When substitutional Au on the Si site at the 90° Shockley partial dislocation in Si (elemental silicon) in No. 227 (Burgers vector 1/6⟨112⟩, line along ⟨110⟩, glide plane (111), core structure: glide set, with the double-period reconstruction, one defect per 15.4 Å of line) is calculated with HSE06 on r²SCAN geometries (remark: the same calculation in r2SCAN missed its lab check), the segregation energy to the dislocation with E_F at VBM + 0.09 eV, sign chosen so that positive means attraction is 1.10 eV and the segregation energy to the dislocation with E_F at VBM + 0.97 eV, sign chosen so that positive means attraction is 1.55 eV. When Bi on W's site at the 1/2⟨111⟩ edge dislocation in W in Im-3m (Burgers vector 1/2⟨111⟩, line along ⟨112⟩, glide plane (110), one defect per 7.7 Å of line) is calculated with r²SCAN on PBEsol geometries (remark: this method missed its lab check), the defect–dislocation binding energy, positive for attraction is 2.65 eV. When interstitial hydrogen at the basal 30° Shockley partial with an silicon core in SiC (carborundum) in No. 186 (4H polytype, Burgers vector 1/3⟨1-100⟩, line along ⟨11-20⟩, glide plane (0001), core structure: glide set, with its core atoms paired along the line, one defect per 12.3 Å of line) is calculated with r²SCAN (remark: this method missed its lab check in Si), the dislocation binding energy of the defect with charge +1, positive if attractive is 1.55 eV, the dislocation binding energy of the defect with charge 0, positive if attractive is 1.33 eV and the dislocation binding energy of the defect with charge -1, positive if attractive is 0.27 eV. We ran GGA-PBEsol on an interstitial boron atom at a ⟨100⟩-type edge dislocation in Mo (molybdenum) in No. 229 (dislocation with b = ⟨100⟩ lying along ⟨011⟩ in the (011) slip plane, defect–image distance 8.9 Å along the line) (remark: the same calculation in r2SCAN missed its lab check in other metals) and found that its defect–dislocation binding energy, positive for attraction is 3.39 eV. We ran RPBE on PBEsol geometries on H interstitial at the (1/2)⟨110⟩ dislocation of 60° character in Rh (elemental rhodium) in No. 225 (b = 1/2⟨110⟩, line direction ⟨110⟩, slip plane (111), defect spacing of 8.0 Å along the line) (remark: the same calculation in r2SCAN missed its lab check in other metals) and found that its defect–dislocation binding energy, positive for attraction is 0.21 eV. When Cu_Ga at the Ga core of the 90° Shockley partial dislocation in GaAs (gallium monoarsenide) in No. 216 (Burgers vector 1/6⟨112⟩, line along ⟨110⟩, glide plane (111), core structure: glide set, with the double-period reconstruction, one defect per 16.0 Å of line) is calculated with r²SCAN (remark: this method missed its lab check in Si), the defect–dislocation interaction energy at E_F = E_g/2 above the VBM, attraction counted as positive, charge 0 at the core and -2 in bulk is 0.71 eV, the dislocation binding energy of the defect with charge +1, positive if attractive is 1.43 eV, the dislocation binding energy of the defect with charge 0, positive if attractive is 1.14 eV and the dislocation binding energy of the defect with charge -2, positive if attractive is -0.15 eV. When substitutional Pd on the Ir site at the 1/2⟨110⟩ 60° dislocation in Ir (iridium) in No. 225 (b = 1/2⟨110⟩, line direction ⟨110⟩, slip plane (111), defect spacing of 8.1 Å along the line) is calculated with r²SCAN on PBEsol geometries (remark: this method missed its lab check in other metals), the defect–dislocation binding energy, positive for attraction is 0.45 eV. When the Ga monovacancy at a mixed-type threading dislocation (b = a + c) in GaN (gallium mononitride) in No. 186 (1/3⟨11-23⟩ dislocation on (1-100), line parallel to [0001], energetically preferred core among those found, defect–defect distance along the line 10.4 Å) is calculated with dielectric-dependent r²SCAN hybrid on r²SCAN geometries (remark: the same calculation in r2SCAN missed its lab check in Si; the core shifts or is rebuilt, so it depends on the defects' spacing; may not be converged with the cell's size; a neighbour fills the vacancy at the core or in the bulk), the defect–dislocation interaction energy at E_F = E_g/2 above the VBM, attraction counted as positive, charge +1 at the core and -1 in bulk is 5.30 eV. When Zn_Ga at the Ga core of the 90° Shockley partial dislocation in GaP (gallium monophosphide) in No. 216 (Burgers vector 1/6⟨112⟩, line along ⟨110⟩, glide plane (111), core structure: glide set, with the double-period reconstruction, one defect per 15.4 Å of line) is calculated with HSE06 on r²SCAN geometries (remark: the same calculation in r2SCAN missed its lab check in Si; only the best place tried, as it's hardly bound or is repelled; includes the potential of a charged line, which depends on the cell), the defect–dislocation interaction energy at E_F = E_g/2 above the VBM, attraction counted as positive, charge +1 at the core and -1 in bulk is 0.14 eV.